Computed values

GGA-PBEsol gives Ge₂SnN₄ (Pm, #6) (remark: doubtful) a static dielectric constant of 18.3.

GGA-PBEsol gives the (11-20) surface of InGaPAs (P3m1) (4.1 Å film) a mean distance to the nearest neighbour of 2.375 Å, a distance between the film's outermost nuclei of 2.871 Å and a shortest distance between two atoms of 2.292 Å.

GGA-PBE predicts that the (111) TaCs₂Cl₆ surface (Fm3̄m, #225) (12.3 Å film) has a theoretical band gap of 0.00 eV.

GGA-PBE predicts that the (001) TiZrO₄ surface (P2/c, #13) (7.7 Å film) has a mean distance to the nearest neighbour of 1.929 Å, a distance between the film's outermost nuclei of 6.192 Å and a shortest distance between two atoms of 1.784 Å.

r²SCAN gives Mg7ZnS8 (Cmmm) a lattice constant a of 7.337 Å, a lattice constant b of 10.37 Å and a lattice constant c of 7.337 Å.

r2SCAN+rVV10 predicts that a sheet of skippenite (Bi₂Se₂Te) (R3̄m, #166) (1 layer) (remark: doubtful: it includes the strain energy of another functional's geometry) has a formation energy of -0.30 eV/atom.

DFT-LDA predicts that the (101̄0) hexagonal Pd₂Si surface (22.2 Å film) has a mean distance to the nearest neighbour of 2.412 Å, a distance between the film's outermost nuclei of 20.65 Å and a shortest distance between two atoms of 2.328 Å.

PBE+D3(BJ) gives the point defect Si_P in SbPO₄ (P2₁/m, #11) (1 in 4) a substitution energy of 0.70 eV.

GGA-PBEsol predicts that ZrHf₅N₆ (P2/m, #10) has a lattice constant a of 5.511 Å, a lattice constant b of 3.185 Å and a lattice constant c of 7.795 Å.

mBJ predicts that HfZrBa₂O₆ (P4/mmm, #123) (remark: doubtful) has a hole mass (harmonic mean over directions) of 1.441 m_e.

HSE06@PBE gives Mg3H4O5 (P-3m1) a theoretical widest gap near the Fermi level of 6.019 eV and a theoretical gap between filled and empty levels of 6.019 eV.

PET-OMat-S (machine-learned potential) predicts that Cd₄TeS₃ (P4̄3m, #215) has a volume of 28.5 Å³/atom.

GGA-PBE predicts that RuTiCa₂Ba₂O₈ (Amm2, #38) has a density of 5.259 g/cm³, a mean distance to the nearest neighbour of 2.130 Å, a lattice constant a of 5.611 Å, a lattice constant b of 5.609 Å, a lattice constant c of 12.68 Å and a mean distance from Ru to its 6 nearest neighbours of 2.007 Å.

DFT-LDA gives a neutral In vacancy in ZnCdIn4O8 (F-43m) (28-atom cell, from the pure elements) (remark: doubtful: it includes the strain energy of another functional's geometry) a formation energy of 9.15 eV.

GGA-PBE gives the point defect Si_Ni⁰ in MgZn2-type Ni₃W₂Si (36-atom cell, from the pure elements) a formation energy of -0.96 eV.

GGA-PBEsol predicts that the point defect O_N (next to 3 Al and 1 Ga) in AlGa₃N₂P₂ (P3m1, #156) (1 in 8) has a substitution energy of -1.50 eV.

GGA-PBE predicts that the (100) surface of TiNbO4 (I-4m2) (3.9 Å film) has a mean distance to the nearest neighbour of 1.882 Å, a distance between the film's outermost nuclei of 2.349 Å and a shortest distance between two atoms of 1.800 Å.

GGA-PBE predicts that the point defect V_O⁰ (site 2 of 4) in Ti₂SrBaO₆ (Cm, #8) (30-atom cell, from the pure elements) (remark: doubtful: it includes the strain energy of another functional's geometry) has a formation energy of 5.22 eV.

PBE+D3(BJ) gives a sheet of W2MoS3Se3 (Cm) (1 layer) a theoretical smallest direct gap of 1.706 eV.

Experimentally, Al2O3 (R-3c) has a bulk modulus of 253 GPa (trigonal). r2SCAN+rVV10 predicts that α-Al₂O₃ has a bulk modulus of 260 GPa.

GGA-PBEsol gives Si₄Ge₃C (P4̄3m, #215) a volume of 17.9 Å³/atom.

PBE+D3(BJ) gives Ga₂TeSe (P3m1, #156) a hole mass (harmonic mean over directions) of 0.189 m_e, a shear modulus (Hill average) of 17.97 GPa, a Young's modulus (Hill average) of 44.61 GPa, an elastic constant C11 of 79.04 GPa and an elastic constant C12 of 20.54 GPa.

optB86b-vdW gives a (001) film of Ta (about 10 Å thick, with Ti for the outermost Ta) a density of states within about 0.2 eV of the Fermi level of 1.409 states/eV per atom.

HSE06@PBE predicts that the (112̄0) AlLiS₂ surface (R3m, #160) (3.8 Å film) has a theoretical band gap of 4.56 eV.

r²SCAN predicts that Sc3In2AlN6 (P2/m) has a density of 5.789 g/cm³, a mean distance to the nearest neighbour of 2.205 Å, a lattice constant a of 5.525 Å, a lattice constant b of 3.166 Å, a lattice constant c of 7.799 Å and a β of the conventional cell of 90.30 °.

DFT-LDA gives the point defect V_Al⁰ in AlGaAsSb (R3m, #160) (28-atom cell, from the pure elements) (remark: doubtful: it includes the strain energy of another functional's geometry) a formation energy of 3.48 eV.

r²SCAN predicts that the point defect V_Ge⁰ in L21 ZnNi₂Ge (32-atom cell, from the pure elements) (remark: doubtful: it includes the strain energy of another functional's geometry) has a formation energy of 1.41 eV.

Measurements on MnTe (NiAs type, P63/mmc) find an ordered moment of 5 μB (for Mn). DFT-LDA gives MnTe (P63/mmc) a density of states within about 0.4 eV of the Fermi level of 1.213 states/eV per atom, a spin polarisation near the Fermi level of -36.25 % and a largest spin moment on one atom of 2.364 μB.

BLYP gives the (001) ScInO₃ surface (C2/m, #12) (13.1 Å film) an ionization energy of 6.28 eV.

GGA-PBEsol predicts that the point defect P_O in a sheet of SnO₂ (4.17% P) (remark: doubtful) has an ionization energy of 7.29 eV.

PBEsol0 predicts that the (112̄0) ZnCdO₂ surface (P3m1, #156) (16.8 Å film) has a theoretical smallest direct gap of 2.461 eV.

r²SCAN gives the point defect Ta_Ti in cubic TiSrO₃ (Pm3̄m, #221) (1 in 8) a lattice constant a of 3.925 Å, a mean distance from the doped site to its 6 nearest neighbours of 1.966 Å and a change in volume per atom of 1.389 %.